{"compound": "cobalt gallium fluoride CoGaF6", "space_group": "R-3, #148", "method": "CHGNet 0.3.0 (machine-learned potential)", "elastic constant C44 [GPa]": 27.26, "Poisson's ratio (Hill average)": 0.261, "longitudinal speed of sound in a polycrystal [km/s]": 3.775, "transverse speed of sound in a polycrystal [km/s]": 2.147, "elastic Debye temperature [K]": 306.7}
{"compound": "AuIrSe2", "space_group": "R-3m", "method": "PET-OMAD-S (machine-learned potential)", "elastic constant C44 [GPa]": 12.22, "Poisson's ratio (Hill average)": 0.389, "longitudinal speed of sound in a polycrystal [km/s]": 3.648, "transverse speed of sound in a polycrystal [km/s]": 1.554, "elastic Debye temperature [K]": 187.4}
{"compound": "Ge8Si7C", "space_group": "R3m", "method": "GGA-PBEsol", "elastic constant C44 [GPa]": 51.20, "Poisson's ratio (Hill average)": 0.232, "Vickers hardness (empirical estimate) [GPa]": 8.326, "longitudinal speed of sound in a polycrystal [km/s]": 6.237, "transverse speed of sound in a polycrystal [km/s]": 3.683, "elastic Debye temperature [K]": 446.4}
{"compound": "In5As4Sb", "space_group": "I-4m2", "method": "PET-OMAD-S+D3(BJ) (machine-learned potential)", "elastic constant C44 [GPa]": 32.58, "Poisson's ratio (Hill average)": 0.315, "Vickers hardness (empirical estimate) [GPa]": 3.621, "longitudinal speed of sound in a polycrystal [km/s]": 3.913, "transverse speed of sound in a polycrystal [km/s]": 2.034, "elastic Debye temperature [K]": 221.8}